Calculated properties

BaZn$_{2}$InSn (space group I$\bar{4}$m2) by r2SCAN → resistivity from phonons at 300 K (in the basal plane) 17.09 μΩ cm, resistivity from phonons at 300 K (along c) 51.91 μΩ cm, electron-phonon coupling constant λ 0.462, electrons' mean free path at 300 K 7.841 nm
Sr$_{3}$Ag$_{2}$Zn$_{2}$P$_{4}$ (space group P$\bar{3}$m1) by r2SCAN → formation energy -0.84 eV/atom
cadmium aluminate (space group Pnma) by SevenNet-0 (machine-learned potential) (remark: without LO-TO splitting) → highest zone-center phonon frequency 716 cm-1
NaRhF6 (space group R-3), -0.8% biaxial strain in the (0001) plane by r2SCAN → computed band gap 0.00 eV
Sn2OFBr (space group Cmme) by r2SCAN+D3(BJ)-ATM (remark: without LO-TO splitting) → highest zone-center phonon frequency 429 cm-1
BeCdSeTe (space group Pmm2), +1.5% biaxial strain in (100), no Poisson relaxation by HISS → lowest optical phonon at the zone centre (negative if imaginary) 72.42 cm⁻¹
Al$_{5}$P$_{2}$As$_{3}$ (space group C2) by SevenNet-0 (machine-learned potential) → lowest optical phonon at the zone centre (negative if imaginary) 120.1 cm⁻¹
AgAuSn$_{8}$ (space group C222), -1% equibiaxial strain in (100) by PET-OMat-S (machine-learned potential) (remark: without LO-TO splitting) → highest zone-center phonon frequency 135 cm-1
Sn$_{2}$F$_{3}$I (space group Cmcm) by PBEsol (remark: without LO-TO splitting) → highest zone-center phonon frequency 376 cm-1
PbCd$_{2}$S$_{2}$Se (space group Cmc2$_{1}$) by r2SCAN → volume 29.2 Å³/atom
CoAl2Si (space group P63/mmc) by PBEsol → volume 13.1 Å³/atom
Pt$_{2}$SiGe (space group Pmc2$_{1}$) by PBEsol → formation energy -0.61 eV/atom
Ti4WRu (space group P4/mmm) by TPSS → density of states within about 0.2 eV of the Fermi level 1.472 states/eV per atom
MgZn3O4 (space group P-43m), at 8 GPa by AM05 → volume 11.3 Å³/atom
AlGa (space group R$\bar{3}$m) by r2SCAN → computed band gap 0.00 eV
HfAl$_{5}$ (space group Cmmm), -1% strain applied along the [001] axis by r2SCAN-L → density of states within about 0.2 eV of the Fermi level 0.526 states/eV per atom, energy relative to the unstrained cell 0.328 meV/atom, uniaxial stress, positive in tension -1.240 GPa
Cs2PbZnF6 (space group Fm-3m) by HSE06 → computed band gap 5.77 eV
MoTa2NbC4 (space group P4/mmm) by r2SCAN → density of states within about 0.2 eV of the Fermi level 0.369 states/eV per atom
HfSSe (space group P3m1), -2.4% biaxial strain in (0001), no Poisson relaxation by HSE06+D3(BJ) → computed band gap 0.37 eV
InAl$_{3}$Sb$_{2}$P$_{2}$ (space group P3m1), +1% strain applied along the [1$\bar{1}$00] axis by HSE06 → mean transverse strain -0.238 %
Hf$_{3}$TiCN$_{3}$ (space group I4mm) by PBEsol → volume 11.2 Å³/atom
VPdS$_{2}$ (space group R$\bar{3}$m) by AM05 → density of states within about 0.2 eV of the Fermi level 0.329 states/eV per atom, mean Fermi velocity 4.352 10⁵ m/s, Drude plasma energy (mean over directions) 3.281 eV, Drude plasma energy (in the basal plane) 3.861 eV, Drude plasma energy (along c) 1.576 eV, resistivity times mean free path, ρλ (mean over directions) 23.61 10⁻¹⁶ Ω m²
Sc$_{2}$Ti$_{2}$O$_{7}$ (space group C2/m) by PBEsol → lowest optical phonon at the zone centre (negative if imaginary) 96.30 cm⁻¹
CsRbZn2P2 (space group P-3m1) by PBEsol → formation energy -0.42 eV/atom